Simulation summary

Formula & Symmetry & System & Method & Remark & Highest zone-center phonon [cm-1] \\
\hline
Cd6SeTe5 & Cm & - & PET-MAD-S 1.6 (machine-learned potential) & without LO-TO splitting & 164 \\
Pb2Si4C3Ge3 & P3m1 & - & PET-OMAD-S (machine-learned potential) & without LO-TO splitting & 737 \\
trigonal HgCd$_{3}$S$_{2}$Se$_{2}$ & P3m1 & under biaxial strain of +3% in the (0001) plane & SevenNet-l3i5+D3(BJ) (machine-learned potential) & without LO-TO splitting & 260 \\
rhombohedral Ta$_{3}$Mo$_{3}$ZnGe & R3 & - & PET-OMAD-S (machine-learned potential) & without LO-TO splitting & 252 \\